DFT results

CHCHCHC adsorbed on Rh(111) precovered with 4.0 N per nm², 1.01 nm² cell by rev-vdW-DF2 (remark: the layer rearranges into a higher form than its reference, and a lower one may exist) -> net QTAIM charge on the adsorbate -0.45 e, change in work function due to adsorption -0.64 eV, top harmonic vibrational frequency of the adsorbed species 3073 cm-1
Ge dangling bond (backed by two Si and one Ge) with added F near the interface of SiO2 on relaxed Si0.25Ge0.75(001), 1.4 Å into the Si0.25Ge0.75 from interface 1 by HSE06 (remark: one site in one model) -> net magnetic moment (spin only) in charge state 0 0.00 μ_B, shortest bond length of the F atom, to Ge, charge state 0 1.76 Å, intrinsic atomic orbital charge, F atom, q = 0 -0.53 e
amorphous InGaZnO4 (cooled at 3 K/ps), Zn atom (bonded to 4 O; 3.41 Å from the defect) at interstitial H (charge -1; as a hydroxyl; nearest metals Ga at 2.4 Å, In at 2.6 Å, Ga at 2.7 Å, Ga at 2.9 Å and Zn at 3.1 Å) by HSE06 on r2SCAN geometries (remark: such values missed their lab check; a learned potential made the glass; metals trap two of the electrons, and in HSE06 such forms are almost never as stable as charge +1) -> ⁶⁷Zn quadrupolar coupling constant C_Q -22.9 MHz
gas-phase electron-impact dissociative ionization e + CHF=CF → CHFC⁺ + F + 2e, parent molecule: 1,2-difluorovinyl radical by r2SCAN-D4//ωB97X-D3(BJ) (remark: not checked against measurements) -> 0 K thermochemical threshold energy 15.54 eV
near-interface dangling-bond defect on a Si atom bonded to three O atoms, in SiO2 on (001) silicon (model 4), 3.3 Å into the amorphous SiO2 from interface 1, total charge 0, reaction: Si• + H2 → Si-H + H by HSE06 + transition-state theory with a kT/h prefactor (remark: one path at one site in one model; this method missed its lab check) -> order of magnitude, log10(k/s⁻¹), of the forward rate with zero-point vibrational energy correction at 125 °C 7.8, order of magnitude, log10(k/s⁻¹), of the forward rate with zero-point vibrational energy correction at 400 °C 10.1
alpha-quartz SiO2 in P3221, Al on Si's site, charge 0, spin 1/2, about C1 symmetry, nucleus: Si with 4 O at 1.59 to 1.67 Å, 1.67 Å from the atom with the most spin by HSE06 (remark: HSE06, which gave the structure, may spread the hole too far; the isotropic part lacks core polarization) -> weakest principal silicon-29 hyperfine coupling 28.5 MHz, ²⁹Si A-tensor principal component of second-largest magnitude 30.3 MHz, largest-magnitude principal value of the ²⁹Si hyperfine tensor 31.5 MHz
bare cubic TaN(100), distorted, surface Ta atom (bonded to 5 N, and to O of the adsorbate; 0.1 Å below the adsorbate-free surface's top heavy atom) beside reacted N2O (split into N2 (on Ta) and O (on Ta)), coverage 0.65 per nm² by r2SCAN on r2SCAN+rVV10 geometries (remark: the thin slab distorts; the surface is metastable, as it has a lower form; other products may be lower) -> Q_Bader of Ta (ground state) 2.45 e, QTAIM charge of Ta in the presence of the core hole, including the hole's charge 2.07 e
a Si dangling bond (backed by two Si and one O) near the interface of Al2O3 on Si(001), 0.6 Å into the Si from interface 1, the upper (001) face of Si against Al2O3, total charge 0, reaction: Si-H + HF → Si-F + H2 by HSE06 (remark: one path at one site in one model; not checked against measurements) -> forward energy barrier 1.70 eV, activation energy for the reverse reaction, Ea,r 1.44 eV, reaction energy (negative = exothermic) 0.26 eV
HF2⁻-induced Si–Si cleavage of Si(OH)3-SiH3 in water (cluster model for Si), no further explicit waters, etchant at 1 mol/L, associative path by ωB97M-V/SMD//B3LYP-D4 (remark: this method missed its lab check; B3LYP-D4 and ωB97M-V disagree, so the saddle may be misplaced; with so few waters the separated reactants lie too high, so the etchant seems too reactive) -> effective activation Gibbs energy at 25 °C (maximum rise above the lowest preceding minimum, reactants included) 40.8 kJ mol⁻¹, log10 of the reaction rate per bond in 1/s from the Eyring equation at 25 °C with 1 M etchant 5.6, log_10 of the second-order transition-state theory rate constant per bond in M⁻¹ s⁻¹ (25 °C, dilute limit) 6.7
CCHCHCHO* on W(110) by rev-vdW-DF2 -> shortest interfacial C–W bond, adsorbate C to surface W 2.04 Å, shortest interfacial O–W bond, adsorbate O to surface W 2.11 Å, maximum C-C bond length within the adsorbate 1.45 Å, d_max(C-H) within the adsorbate 1.10 Å, C–O bond length in the adsorbate 1.43 Å
first transition state in the aqueous oxidation of the Si-Si bond of Si(SiH3)F2-SiH3 (a cluster model of silicon) by peracetic acid with HF, 3 further explicit waters, etchant at 1 mol/L, its parts already together, multistep oxidation; at this point: Si-O forms and H transfer by ωB97M-V/SMD//B3LYP-D4 -> bond order (Wiberg) of the Si–Si linkage to the departing fragment 0.94, intrinsic atomic orbital (IAO) charge on the Si center 1.13 e, intrinsic atomic orbital (IAO) charge of the departing silicon 0.35 e, Si-O Wiberg bond order (forming bond) 0.23
elementary step CHC(O)CHCO* + O* → CC(O)CHCO* + OH* on Ru(10-11) by harmonic transition-state theory on r2SCAN+rVV10//rev-vdW-DF2 (remark: the same calculation in rev-vdW-DF2 missed its lab check on barriers) -> 200 °C forward rate constant per site at unit coverages, log10(k/s⁻¹) -4.1, 300 °C forward rate constant per site at unit coverages, log10(k/s⁻¹) -1.1, 400 °C forward rate constant per site at unit coverages, log10(k/s⁻¹) 1.0, log₁₀(k_−1/s⁻¹), reverse step, per site with θ = 1 for each reacting adsorbate, T = 300 °C -0.6